Computed values

compound; symmetry; case; theory; remark; result
gaseous MoOClI⁺; -; doublet, cation of: chloroiodooxomolybdenum; ωB97X-D3(BJ); -; ZPE 0.150 eV
BNbRu; Pmma; r2SCAN structure, axes b < c < a; LAK; -; "a-axis ρ₀λ figure of merit in the constant-mean-free-path approximation 23.3 ×10⁻¹⁶ Ω m²; ρ₀λ product along b (constant mean free path approximation) 7.92 ×10⁻¹⁶ Ω m²; c-axis ρ₀λ figure of merit in the constant-mean-free-path approximation 34.8 ×10⁻¹⁶ Ω m²; resistivity times electron mean free path (same λ for all states, from the directional mean of the conductivity) 15.2 ×10⁻¹⁶ Ω m²"
the reaction CpH* → (Cp)* + H* on Al-terminated RuAl(100); -; -; harmonic transition-state theory on r2SCAN+rVV10//rev-vdW-DF2; the same calculation in rev-vdW-DF2 missed its lab check on barriers; "base-10 logarithm of the forward reaction rate constant in s⁻¹ at 200 °C 5.1; base-10 logarithm of the forward reaction rate constant in s⁻¹ at 300 °C 6.6; base-10 logarithm of the forward reaction rate constant in s⁻¹ at 400 °C 7.7; log10 of the site-normalized backward rate constant in s⁻¹ at unit coverages, 300 °C 5.1; log10 γ at 300 °C, γ = reaction probability per gas-surface collision -0.1"
(3 NH₂ + 1 NH₃) per 4 top Al atoms on AlN(0001); -; bis(acetylacetonato)dioxomolybdenum adsorbed, 1.00 nm² cell; optB88-vdW//r2SCAN+rVV10; "not checked against measurements; crowded by its periodic images; the polar slab has an unscreened field"; adsorption energy for molecular (undissociated) adsorption, negative if favorable -1.22 eV
MoO₂Cl₂/monolayer WS₂, freestanding; -; coverage 0.72 per nm², intact; HSE06-D3//r2SCAN+rVV10; not checked against measurements; ΔE_ads (negative means binding) -0.75 eV
Nb3Cl8; P-3m1; -; RPBE//rev-vdW-DF2; "not checked against measurements; open d shells are described poorly without a U"; ΔfH at T = 298 K, harmonic, referenced to Nb(s) + Cl₂(g) at p(Cl₂) = 1 bar -1.188 eV atom⁻¹
NH₂NH* → NHNH* + H* on Ru(0001) precovered with 11.8 O/nm²; -; 1.02 nm² cell; harmonic transition-state theory on r2SCAN+rVV10//rev-vdW-DF2; the same calculation in rev-vdW-DF2 missed its lab check on clean surfaces' barriers; "base-10 logarithm of the forward reaction rate constant in s⁻¹ at 200 °C -3.9; base-10 logarithm of the forward reaction rate constant in s⁻¹ at 300 °C -1.0; base-10 logarithm of the forward reaction rate constant in s⁻¹ at 400 °C 1.2; log10 of the site-normalized backward rate constant in s⁻¹ at unit coverages, 300 °C 6.4"
zincblende aluminum phosphide; -; Ta interstitial defect; DD-RSH-CAM; "a lower state may be missing; spin-orbit coupling matters here, and is left out; less sure for a partly filled d or f shell; this method missed its lab check"; "(2+/+) thermodynamic transition level above the valence band edge 1.44 eV; (2+/+) thermodynamic transition level below the conduction band edge 1.05 eV; (+/0) thermodynamic transition level above the valence band edge 1.94 eV; donor ionization energy (+/0) 0.55 eV"
Ni₄P₂Zr; P4₂/mnm; r2SCAN structure; LAK + Boltzmann transport with a constant relaxation time; the same calculation in r2SCAN missed its lab check on Hall coefficients for a constant mean free path; "weak-field ordinary Hall coefficient at 295 K with the magnetic field along the a axis 0.907 ×10⁻¹⁰ m³/C; 295 K low-field ordinary Hall coefficient (B along c, electrons negative, holes positive) 2.43 ×10⁻¹⁰ m³/C; directionally averaged low-field Hall coefficient R0 at T = 295 K 1.41 ×10⁻¹⁰ m³/C"
the gas-phase ion-pair formation e⁻ + Cu(hfac)(vtms) → Cu(hfac)⁻ + SiMe3(vinyl)⁺ + e⁻; -; hfac: hexafluoroacetylacetonato, vtms: vinyltrimethylsilane; r2SCAN-D4//ωB97X-D3(BJ); not checked against measurements; thermodynamic energy threshold E_thr at 0 K 9.30 eV
gas-phase dissociation HfF4(SMe2)⁻ (in loosely held pieces) → HfF3(SMe2)⁻ (as loosely held pieces) + F; -; -; ωB97M-V//ωB97X-D3(BJ); not checked against measurements; D(0 K) 6.88 eV
surface reaction SiI₃N(C(CH₃)(NCH₃))(CH₃)(ads) → Me-amd(ads) + SiI₃(ads) on IrSi(011) (Si termination, b < a < c); -; Me-amd: N,N'-dimethylacetamidinate; RPBE//rev-vdW-DF2; "a lower, chelated state may have been missed; the path may rise further; a lower path, on which other bonds change too, may exist; only an estimate, as no saddle converged; further bonds break past the saddle; the reactant is unbound in this method, so this means little"; transition-state energy relative to the adsorbed reactant 0.90 eV
CuInY; P-62m; r2SCAN structure; r2SCAN + SOC + Boltzmann transport with a constant mean free path; "the same calculation in r2SCAN missed its lab check; so anisotropic that a polycrystal's value can lie far from the mean"; "weak-field ordinary Hall coefficient at 295 K with the magnetic field along the a axis 2.00 ×10⁻¹⁰ m³/C; 295 K low-field ordinary Hall coefficient (B along c, electrons negative, holes positive) 16.9 ×10⁻¹⁰ m³/C; directionally averaged low-field Hall coefficient R0 at T = 295 K 6.98 ×10⁻¹⁰ m³/C"
nitrided SiO₂/4H-SiC(11-20); -; "Si atom (bonded to 1 N at 1.78 Å and 2 C at 1.91 to 1.94 Å; 0.0 Å from the defect's centre; 0.7 Å into the 4H-SiC from the interface) at a Si dangling bond (backed by two C and one N) (charge 0; spin moment 1 μB; 0.7 Å into the 4H-SiC from the interface) in a stack"; DFT-HSE06; one small model of the interface; q_IAO(Si) in the ground state 0.86 e
β-silicon nitride; P6₃/m; O–Mg defect pair (O_{N}–Mg_{Si}), charge 0, spin 1/2, on the N site with 3 Si at a mean 1.74 Å, about C1 symmetry, nucleus: Mg with 3 N at 1.91 to 2.00 Å and 1 O at 1.96 Å, part of the defect, 2.0 Å from the atom with the most spin; DFT-HSE06; the sign means little, as η is near 1; "²⁵Mg NQCC -9.56 MHz; asymmetry of the EFG tensor 1"
MgAl2O4 spinel; Fd-3m; Co on Mg's site; DD-RSH-CAM; "less sure for a partly filled d or f shell; a charge may not be stable; the host's gap may be too wide; this method missed its lab check"; "acceptor ionization energy (0/−) 9.19 eV; (0/−) thermodynamic transition level below the conduction band edge 0.05 eV"
an isolated pair of neutral Br and I atoms; -; lowest electronic state found, relative to the separate atoms; scalar-relativistic PBE0; not checked against measurements; "interaction energy ΔE_int at 1.3 Å 69.78 eV; interaction energy ΔE_int at 1.4 Å 46.67 eV; interaction energy ΔE_int at 1.5 Å 30.58 eV; interaction energy ΔE_int at 1.6 Å 19.44 eV; interaction energy ΔE_int at 1.8 Å 6.599 eV; interaction energy ΔE_int at 2 Å 0.839 eV"
dissociative electron attachment to gas-phase Si(SiH₃)₃ forming SiH₃⁻ and Si(SiH₃)₂; -; -; PBE0-D3(BJ)//ωB97X-D3(BJ); not checked against measurements; thermodynamic energy threshold E_thr at 0 K 1.50 eV
(101) surface of α-cristobalite SiO₂ with 4.9 Q³ silanols/nm²; -; gain peak (mostly the symmetric C-H stretch of CH2 bonded to two C) in the infrared difference spectrum (after less before, reacting groups only, field normal to the surface, 20 cm-1 line width) of the step O-H* + Si(nPr)Cl3 → O-Si(nPr)Cl2* + HCl, 1.6 nm² cell; r2SCAN+rVV10; "such values missed their lab check in r2SCAN+rVV10; the product may have lower forms"; ν̃_harm 3015 1/cm
isolated neutral Ti–La atom pair; -; lowest electronic state found, classical scattering by the repulsive part of the potential, by centre-of-mass energy; scalar-relativistic r2SCAN; not checked against measurements; "MTCS at 100 eV 4.47 Å²; MTCS at 300 eV 2.79 Å²; MTCS at 1000 eV 1.46 Å²; MTCS at 3000 eV 0.763 Å²"
O_i in a-In-Ga-Zn-O (In:Ga:Zn = 4:1:1); -; at a site where it rests at charge 0 as a peroxide ion, with O bonded to Zn at 2.01 Å, In at 2.21 Å, In at 2.65 Å, and O bonded to In at 2.20 Å, In at 2.26 Å; DFT-r2SCAN; "a learned potential made the glass; not checked against measurements, and a related check on crystals missed; the RPA puts such levels lower in energy; one site in one model; includes a lasting rearrangement of the glass"; (0/2−) thermodynamic transition level below the conduction band edge 0.16 eV
baddeleyite-type hafnia; -; Ag interstitial defect, net spin 0 μB at charge +3 and 1 μB at charge +2; DFT-r2SCAN; such energies were too low in their lab check; vertical emission energy for recombination of a conduction band electron with the defect in charge state +3 3.01 eV
gas-phase reaction SiH3(NEtMe) → SiH3 + NEtMe; -; -; ωB97M(2)//PBE0-D3(BJ); not checked against measurements; bond dissociation enthalpy, ΔH_298 377.7 kJ/mol
Ti adatom adsorbed above the outer Se atomic plane of free-standing monolayer Janus 2H-MoSSe; -; -; rev-vdW-DF2; such values missed their lab check; "(2+/+) thermodynamic transition level above the valence band edge -0.27 eV; (2+/+) thermodynamic transition level below the conduction band edge 1.88 eV; (+2/+1) charge transition level relative to the vacuum level -6.13 eV"
periodic bulk crystal of ZrF₄; C2/c; etch reaction ZrF4(s) + 3 Hhfac(g) → ZrF(hfac)3(g) + 3 HF(g); ωB97M-V//r2SCAN+rVV10; only r2SCAN+rVV10 has a lab check's verdict; overall reaction energy, normalised to the number of atoms removed 1.98 eV
Al₂Lu; Fd-3m; Al_Lu–V_Lu defect complex; RPBE + transition-state theory with r2SCAN vibrations; the same calculation in r2SCAN missed its lab check on diffusion in compounds; base-10 logarithm of the defect diffusivity in cm²/s at 300 °C -12.9
transition state in the aqueous cleavage of the Ge-H bond of GeH(GeH3)2-H (a cluster model of germanium) by water; -; "no further explicit waters, etchant at 1 mol/L, direct path with no adduct; at this point: Ge-O forms, Ge-H breaks and H transfer"; ωB97M-V/SMD//B3LYP-D4; -; "Wiberg bond order (WBO) of the germanium–hydrogen bond to the leaving group 0.30; charge of the central Ge in Knizia's intrinsic atomic orbital scheme 0.42 e; partial charge on the leaving hydrogen from intrinsic atomic orbital analysis -0.44 e; WBI(Ge–O, forming) 0.43"
the reaction HfI2* + H* → HfI* + HI* on Si-terminated HfSi(210) (axes b < c < a); -; -; r2SCAN+rVV10//rev-vdW-DF2; this method puts whole depositions too far uphill; reaction energy relative to isolated adsorbed species, without coadsorbate interactions 2.55 eV
gaseous GeF2I2; -; name: difluorodiiodogermane; ωB97X-D3(BJ); -; "Ge–F distance (center to ligand) 1.719 Å; Ge–I distance (center to ligand) 2.441 Å; angle subtended at Ge by two F atoms 104 °; F–Ge–I interatomic angle 109 °; angle subtended at Ge by two I atoms 115 °"
Sc in place of Al paired with O in place of N at the 180° domain wall on (21-30) in wurtzite AlN; -; an IDB* with a kink every 2½ cells, whose step moves those kinks, charge +1, defect at (0.333, 0.667, 0) and (0.333, 0.667, 0.5) of the non-polar parent's cell, one defect per 82 Å² of wall; r2SCAN on r2SCAN+rVV10 geometries; "not checked against measurements; uncorrected for its images' field, which can attract the wall"; "Eb (wall step through the defect, easier direction) 0.629 eV; harder-direction activation barrier for a domain-wall step across the defect 0.771 eV; Ea for domain-wall motion past the defect (overall, easy direction) 1.233 eV; highest overall energy barrier for domain-wall motion past the defect in the harder direction 1.541 eV"
nickel (Ni); Fm-3m; Zn substitutional; RPBE; -; "m_loc (solute) -0.1 μB; total magnetization change on defect formation -1.7 μB"
C at the Rh(111)/bcc Ta(110) coincidence interface; -; most stable interstitial site, one solute atom per 0.75 nm², matched at 6:5 surface cells, rotated by 19.5°, Ta strained by -0.4% and -2.4%; DFT-r2SCAN; "not checked against measurements; an idealized interface, with no sites tried inside the Ta"; solute segregation energy, referenced to an interstitial site in bulk Rh (negative values favour segregation) -0.96 eV